- methyl-terminated amorphous SiO2 with residual OH (2.8 Si-CH3 and 1.4 OH per nm²), a model of SiOCH, tricarbonyl(2,3-dimethylbutadiene)ruthenium adsorbed, 1.45 nm² surface unit cell: r2SCAN+rVV10 (remark: one patch of a glass that a learned potential made; the slab may have a lower form) d_min(O_molecule–H_surface) 2.14 Å, Bader charge of the adsorbate 0.00 e